Cu2ZnAlS4 (I-42m); r2SCAN; average Bader charge of Cu: 0.62 e; average Bader charge of Zn: 0.95 e; average Bader charge of Al: 2.33 e; average Bader charge of S: -1.13 e
CaYCuTeS2 (Cmcm); r2SCAN; average Bader charge of Ca: 1.53 e; average Bader charge of Y: 1.96 e; average Bader charge of Cu: 0.23 e; average Bader charge of Te: -1.09 e; average Bader charge of S: -1.32 e
YPt2Zn3 (P6/mmm); r2SCAN; average Bader charge of Y: 1.75 e; average Bader charge of Pt: -1.17 e; average Bader charge of Zn: 0.20 e
Y2TaIr3 (P6_3/mmc); r2SCAN; average Bader charge of Y: 1.67 e; average Bader charge of Ta: 1.10 e; average Bader charge of Ir: -1.48 e
BaSnSeS (P6_3mc); r²SCAN+rVV10; average Bader charge of Ba: 1.49 e; average Bader charge of Sn: 0.81 e; average Bader charge of Se: -1.06 e; average Bader charge of S: -1.24 e
alpha-HoSF; r2SCAN; average Bader charge of Ho: 2.11 e; average Bader charge of S: -1.28 e; average Bader charge of F: -0.84 e
HgCrTeO6 (C2/c); r2SCAN; average Bader charge of Hg: 1.21 e; average Bader charge of Cr: 2.06 e; average Bader charge of Te: 3.39 e; average Bader charge of O: -1.11 e
Bi2SeCl2 (C2/m); r²SCAN+rVV10; average Bader charge of Bi: 1.02 e; average Bader charge of Se: -0.74 e; average Bader charge of Cl: -0.65 e
Ni2Ir (C2/m); r2SCAN; average Bader charge of Ni: 0.19 e; average Bader charge of Ir: -0.38 e
Ca2Zn3Ga4Ge (P-4m2); r2SCAN; average Bader charge of Ca: 1.39 e; average Bader charge of Zn: -0.30 e; average Bader charge of Ga: -0.34 e; average Bader charge of Ge: -0.53 e
C12H16INO2S (P2_1); r²SCAN+rVV10; average Bader charge of C: 0.01 e; average Bader charge of H: 0.05 e; average Bader charge of O: -1.39 e; average Bader charge of N: -1.35 e; average Bader charge of S: 3.18 e; average Bader charge of I: -0.01 e
Tb2RuB6 (Pbam); r2SCAN; average Bader charge of Tb: 1.63 e; average Bader charge of Ru: 0.00 e; average Bader charge of B: -0.54 e